Within AM05, cubic NiC (Fm-3m, #225) is found to have a D(E) averaged from about 0.2 eV below to about 0.2 eV above EF of 0.645 states/eV per atom.